compound	space group	case	theory	remark	result
ZrSiO4	I41/amd	La on Zr's site next to Y on Zr's site, in its lowest form at each charge	HSEsol	not checked against measurements	relaxation volume ΔV_rel of the 0 charge state 25.0 Å³
exchange reaction HfH3(CH3O)(g) + SiH4(g) → HfH4(g) + SiH3OCH3(g)	-	-	transition-state theory with Eckart tunneling on ωB97M-V//ωB97X-D3(BJ)	not checked against measurements; in ωB97M-V at 300 °C it's limited by the products' separation, so only an upper bound	common logarithm of the high-pressure limiting rate coefficient in cm³ molecule⁻¹ s⁻¹ at 100 °C -28.7; common logarithm of the high-pressure limiting rate coefficient in cm³ molecule⁻¹ s⁻¹ at 200 °C -24.5; common logarithm of the high-pressure limiting rate coefficient in cm³ molecule⁻¹ s⁻¹ at 300 °C -21.8; common logarithm of the high-pressure limiting rate coefficient in cm³ molecule⁻¹ s⁻¹ at 400 °C -19.9
zinc-blende GaAs	F-43m	interstitial B, charge -1, no free-carrier scattering, 1e20 defects/cm³	PBEsol (partly with r2SCAN force constants) + T-matrix and Boltzmann transport	the same calculation in r2SCAN missed its lab check on dopants that give free carriers; the defect's scattering is probably a little low; from a small supercell, whose images affect the defect strongly	mean inverse phonon lifetime at 0.5 THz from defect-induced force-constant changes alone 0.36 ns⁻¹; mean inverse phonon lifetime at 1 THz from defect-induced force-constant changes alone 11 ns⁻¹; mean inverse phonon lifetime at 1.5 THz from defect-induced force-constant changes alone 92 ns⁻¹; mean inverse phonon lifetime at 2 THz from defect-induced force-constant changes alone 100 ns⁻¹; mean inverse phonon lifetime at 3 THz from defect-induced force-constant changes alone 110 ns⁻¹; mean inverse phonon lifetime at 4 THz from defect-induced force-constant changes alone 50 ns⁻¹
bare monoclinic HfO2(-111)	-	surface Hf atom (bonded to 6 O, and to I of the adsorbate; 1.4 Å below the adsorbate-free surface's top heavy atom; one of 4 alike) beside reacted TiI4 (split into I3Ti (on Hf and O) and I (on Hf)), coverage 0.76 per nm²	PBEsol ΔSCF on r2SCAN+rVV10 geometries	its lab check passed, but had no case like this; its calibration, in a metal, may not carry over; other products may be lower; less sure for a transition metal in a compound	Hf 4f7/2 BE (vs. E_vac of the adsorbate-free surface, one-point calibration to experiment) 21.37 eV
bare rhodium (111) substrate	-	band of the Hf-Cl stretch of Cl bonded to Hf (one mode per cell) at the reacting site after the step HfCl4 → HfCl3* + Cl*, 1.0 nm² supercell	r2SCAN+rVV10	noisy force constants; the product may have lower forms	longitudinal interatomic force constant (Cartesian IFC) of the bond 13.5 eV/Å²
gaseous Mg(EtCp)F	-	name: (ethylcyclopentadienyl)fluoromagnesium	binary-encounter-Bethe (BEB) theory on G0W0 levels//ωB97X-D3(BJ)	this method missed its lab check	σ_max (total electron-impact ionization) 20.6 Å²
nitrogen-containing SiO2 on the ±(0001) surfaces of 4H-SiC	-	C atom (bonded to 1 H at 1.11 Å and 3 Si at 1.86 to 1.90 Å; bonded to the added H; 1.1 Å into the 4H-SiC from the interface at the C face (000-1) of 4H-SiC) at interstitial H (charge 0; spin moment 1 μB; 2.1 Å into the 4H-SiC from the interface at the C face (000-1) of 4H-SiC) in a stack	hybrid DFT (HSE06)	one small model of the interface	ground-state intrinsic atomic orbital (IAO) charge on the carbon atom -1.02 e
reaction CoCp(CO)2* → Co(cyclo[CCHCHCHCH])(CO)2* + H* on Co/Si-terminated CoSi(100) precovered with 6.4 Cl per nm²	-	1.56 nm² surface supercell	optB88-vdW//rev-vdW-DF2	the same calculation in rev-vdW-DF2 missed its lab check on clean surfaces' barriers	coverage-induced shift of the transition-state energy from its clean-surface value, both relative to the gas phase 1.52 eV
germanium-I	-	P substitutional neighboring a single vacancy (P_Ge–Va_Ge), S = 1/2 center of roughly Cs symmetry in charge state -2, lattice constants from experiment	PBEsol on HSE06 geometries	probably depends on the cell's size; sensitive to the k-mesh	total spin population on the Ge atoms 0.99 electrons; total spin population on the P atoms 0.01 electrons
β-Si3N4(10-10) with 4.5 NH2 and 4.5 NH per nm²	-	band of the antisymmetric Si-N stretch of NH bonded to two Si (one mode per cell) at the reacting site after the step N-H* + SiMe3(NMe2) → N-SiMe3* + HNMe2, 1.3 nm² cell	rev-vdW-DF2	the product may have lower forms	average bond length for the stretching mode 1.747 Å
amorphous oxide of In and Ga in the atomic ratio 2:1	-	O atom (bonded to 3 In at 2.07 Å), pristine, quenched model 6	r2SCAN with semicore states	such values missed their lab check; a learned potential made the glass	¹⁷O quadrupolar coupling constant C_Q 5.83 MHz
clean Cu2O(111)	-	surface Cu atom (bonded to O, and to C of the adsorbate; 0.5 Å below the adsorbate-free surface's top heavy atom) beside intact adsorbed Mo(CO)6, adsorption density 0.81 nm⁻²	r2SCAN ΔSCF on r2SCAN+rVV10 geometries	its lab check passed, but had no case like this; another termination may be more stable; the surface is metastable, as it has a lower form; partly dissociated, with a bond stretched by over 18%; includes a rearrangement of the slab; its calibration, in a metal, may not carry over; a bond of the surface opens; less sure, as electrons probably drifted into a level that the hole pulls down; less sure for a transition metal in a compound	Cu 2p3/2 BE (vs. E_vac of the adsorbate-free surface, one-point calibration to experiment) 938.33 eV
boron nitride (BN)	#216	B PKA, 117 eV PKA bonded to 4 N, 184-atom supercell, 0 K, recoil along [0.27 -0.77 1], 48° from the direction to a bonded neighbor, impact parameter 0.6 Å relative to the B atom 2.5 Å ahead, single trajectory	r2SCAN molecular dynamics	-	recoil atom kinetic energy after 23.05 fs 11.79 eV; recoil atom kinetic energy after 34.4 fs 3.19 eV; recoil atom kinetic energy after 51.1 fs 0.33 eV; recoil atom kinetic energy after 76.34 fs 1.25 eV; recoil atom kinetic energy after 114.18 fs 0.51 eV; recoil atom kinetic energy after 172.81 fs 0.43 eV
gas-phase dissociative ionization e⁻ + CoCp(C4H6) → CoCp⁺ + 1,3-C4H6 + 2 e⁻	-	ligand: butadiene	PBE0-D3(BJ)//ωB97X-D3(BJ)	not checked against measurements	Eth (thermochemical, 0 K) 8.96 eV
excess argon atom in a-Ru50Ta50	-	mean of per-cell values, not corrected for tunneling	PBEsol + harmonic transition-state theory on rescaled r2SCAN geometries and vibrations	not checked against measurements; a site's energy may be too low, if the glass itself settled; a most stable site has a host atom moved to another place, and a lower one may have been missed; the chain of hops may not join up in DFT; for H in metallic glasses such barriers are mostly above the measured ones; a learned potential made the glass; may be off by several orders of magnitude	log₁₀(D/m² s⁻¹) at 25 °C -50.3; log₁₀(D/m² s⁻¹) at 100 °C -41.6; log₁₀(D/m² s⁻¹) at 400 °C -26.1
Ag at one Si site 0.6 Å deep in the Si-terminated hexagonal MoSi2(10-11) slab	-	-	BEEF-vdW on rescaled rev-vdW-DF2 geometries	the same calculation in rev-vdW-DF2 missed its lab check on pure metals	energy to replace one silicon atom with silver using the elemental solids as reservoirs 0.86 eV; energy of segregation from the corresponding site 4.5 Å deep to this site (negative if favorable) -1.88 eV
hydrogen-terminated GaN(000-1) surface	-	reaction SiH2(g) + H* → SiH3* (insertion in a surface bond) at a surface N atom, 3/4 ML H, 1.05 nm² supercell	r2SCAN+rVV10	not checked against measurements; a structure isn't fully relaxed	E_ads of the unreacted molecule (negative = bound) -2.83 eV; E(product) − E(separated reactants) -3.25 eV
hydroxylated α-cristobalite SiO2(101) (single silanols, 4.9 OH/nm²)	-	band of the symmetric C-H stretch of CH3 bonded to N (5 modes per cell) at the reacting site after the step Zr-O-H* + Hf(NMe2)4 → Zr-O-Hf(NMe2)3* + HNMe2 (earlier: ZrCl4 binds at O-H and loses Cl as HCl, then H2O replaces the grafted group's Cl with OH, releasing HCl (three times)), 1.6 nm² supercell	r2SCAN+rVV10	the product may have lower forms	average bond length for the stretching mode 1.101 Å; longitudinal interatomic force constant (Cartesian IFC) of the bond 27.3 eV/Å²
indium phosphide (InP)	#216	substitutional C on the P site at the P-core 30° Shockley partial, Burgers vector 1/6⟨112⟩, line along ⟨110⟩, glide plane (111), core structure: glide set, with its core atoms paired along the line, one defect per 16.7 Å of line	HSE06 on r2SCAN geometries	the same calculation in r2SCAN missed its lab check in Si; includes the potential of a charged line, which depends on the cell	binding energy to the dislocation (positive = attractive) at a Fermi level 0.55 eV above the VBM 0.40 eV; binding energy to the dislocation (positive = attractive) at a Fermi level 1.29 eV above the VBM 0.40 eV
a Ga dangling bond (backed by three As) near the interface of HfO2 on GaAs(110)	-	1.0 Å into the GaAs from interface 1, the upper (110) face of GaAs against HfO2, total charge +1, reaction: Ga-H + H on an anion → bare Ga + H2	DFT (r2SCAN)	one path at one site in one model; not checked against measurements	activation energy for the reverse reaction, Ea,r 0.30 eV
monolayer NbOFCl in the NbOI2 structure with alternating Cl and F bridges and metal–metal dimers across the Cl bridges	-	coherent polarization reversal at fixed lattice	r2SCAN+rVV10	not checked against measurements	barrier to ferroelectric switching 10.35 meV per 8-atom cell
3C-SiC(001)-2x1, H-covered except at the site	-	reaction CH3* + H* → CH4(g) (recombinative desorption) at the two atoms of one dimer (Si-CH3 and Si-H), surface cell area 1.52 nm²	r2SCAN+rVV10	other bonds change too	zero-point vibrational energy correction to the barrier height -0.12 eV; difference in zero-point energy between the separated products and the reactant state (products minus reactant) -0.06 eV
antiferrodistortive strontium titanate	-	Co-on-Ti substitution (Co_Ti), charge +1, spin 1, about C1 symmetry, nucleus: Co with 6 O at 1.75 to 1.99 Å, part of the defect and with the most spin	hybrid DFT (HSE06)	transition-metal guests' couplings missed their lab check; a lower, rearranged state exists; some of the distortion may be the host's own; the orbital term is left out, and may be large	A_iso(⁵⁹Co) -87.5 MHz; b(⁵⁹Co) (defined by A∥ = a + 2b) 66.9 MHz
a single Nb adatom at an A step (with a square microfacet) of Co(0001)	-	-	RPBE	-	distance to the nearest Co atom at the step's foot 2.37 Å; QTAIM charge at the foot of the step 0.77 e; absolute Hirshfeld spin moment at the foot of the step 1.04 μ_B
•Si≡Si3 defect near the HfSiO4/Si(001) interface	-	0.5 Å into the Si from interface 2, the lower (001) face of Si against HfSiO4, total charge +1, reaction: Si-H → bare Si + H in a nearby bond	hybrid DFT (HSE06)	one path at one site in one model; this method missed its lab check	activation energy for the reverse reaction, Ea,r 0.53 eV
aluminum (Al)	#225	Zr randomly substituted for Al, N_defects/N_sites = 12.0/100	DFT (PBEsol)	-	volumetric mass density 3.40 g/cm³; ΔV/V0 vs. the defect-free crystal with equal site count (uncertainty ≥ 0.5 percentage points) 4.7 %
ZnS with 41.7% cation-site Mg doping in the layered-hexagonal (h-BN-type) phase, layers held planar	-	fully relaxed Zn28Mg20S48 supercell, one special quasi-random structure	HSE06 on r2SCAN+rVV10 geometries	this method missed its lab check	calculated energy band gap (counting any defect levels) 2.81 eV
amorphous indium gallium zinc oxide with an atomic ratio of In:Ga:Zn = 5:1:3	-	Zn atom (neighbours O at 1.98, 2.00, 2.06 and 2.35 Å; H at 1.68 Å; nearest metal Zn at 2.65 Å; 1.68 Å from the defect) at interstitial H (charge -1; as H on metal; nearest metals Zn at 1.7 Å, In at 1.9 Å, Zn at 2.6 Å, In at 3.2 Å and In at 3.3 Å)	r2SCAN ΔSCF	not checked against measurements; a learned potential made the glass; usually not the lowest form at this charge; includes a lasting rearrangement of the glass; without the cell's charged background, about 0.2 eV higher per unit of positive charge	Zn 2p core-level binding energy shift relative to the Zn average in the defect-free film 0.18 eV
clean m-ZrO2(-111)	-	surface O atom (bonded to 2 Zr, and to Ti of the adsorbate; 0.1 Å above the adsorbate-free surface's top heavy atom) beside reacted Ti(OiPr)4 (split into C9H21O3Ti (on O and Zr) and C3H7O (on Zr)), adsorption density 0.56 nm⁻²	r2SCAN+rVV10	other products may be lower	shortest O–Zr bond length 2.12 Å; maximum O–Zr bond length 2.32 Å; r(O_surf–Ti_ads) 1.84 Å
clean TiC(100) surface	-	ordered monolayer of the phosphonic acid C8H19O3P (R-PO(OH)2 → RPO3H* + ½ H2, R = octyl), coverage 3.06 molecules nm⁻², 2 per surface cell	r2SCAN+rVV10 on rev-vdW-DF2 geometries	this kind of calculation missed its lab check; such changes were mostly too negative	work function shift relative to the uncoated surface -0.18 eV
an intermediate of the gas-phase reaction Ti(N(CH3)2)4 + Si(NH2)4 → Ti(N(CH3)2)3(NH2) + Si(NH2)3(N(CH3)2)	-	singlet, with both the old and the new bonds; second reactant: a molecular model of an amino group; surface modeled: silicon nitride	ωB97X-D3(BJ)	-	relative entropy at 298 K and 1 bar (vs. separated reactants) -241.3 J/(mol K); bond length d_Ti–N of the additional bond between the two reacting species 2.33 Å; bond order (Mayer) of the additional Ti···N bonding interaction between the reactants 0.38; Hirshfeld charge of the first reactant fragment -0.04 e
Mg-doped GaP (F-43m, 6.25% of Ga sites substituted, 1.5×10²¹ cm⁻³)	-	periodic dopants in charge state q = 0, undoped lattice parameters from r2SCAN, w/o SOC	DFT (r2SCAN)	not checked against measurements	Fermi energy measured down from the top of the valence band in the dopant-free host with as many holes and a uniform neutralizing background 0.333 eV